| Formula | Symmetry | System | Method | First inflection of the O K edge with half a hole [eV] | First peak of the O K edge with half a hole [eV] | Cross-section at the first peak of the O K edge with half a hole [Mb] | Tallest peak of the O K edge with half a hole [eV] |
|---|---|---|---|---|---|---|---|
| AlOY₃ | Pm3̄m, no. 221 | element: O, hole: half | r2SCAN, with half a hole | 531.7 | 532.37 | 0.946 | 536.8 |